First-principles data

Crystal  Symmetry  Functional  Result
Sr3Hg3As2P  P-6  PBE  ρ$_{calc}$ 7.178 g cm⁻³; mean nearest-neighbour (NN) spacing 3.079 Å; lattice constant a 7.945 Å; c lattice constant 4.424 Å; mean Sr-site bond distance (CN = 11) 3.423 Å
InGa2BN4  P3m1  PBE  ρ$_{calc}$ 5.861 g cm⁻³; mean nearest-neighbour (NN) spacing 1.840 Å; lattice constant a 3.168 Å; c lattice constant 10.47 Å; mean B-site bond distance (CN = 4) 1.799 Å
indium aluminum oxide (In$_3$AlO$_6$)  R3, #146  PBE  ρ$_{calc}$ 6.485 g cm⁻³; mean nearest-neighbour (NN) spacing 2.017 Å; lattice constant a 5.392 Å; c lattice constant 14.26 Å; mean In-site bond distance (CN = 6) 2.219 Å
Zr$_5$C$_2$N$_3$  C2/m, #12  r²SCAN  ρ$_{calc}$ 6.948 g cm⁻³; mean nearest-neighbour (NN) spacing 2.299 Å; lattice constant a 10.38 Å; b lattice parameter 4.629 Å; c lattice constant 7.339 Å; β (conventional cell) 135.0 °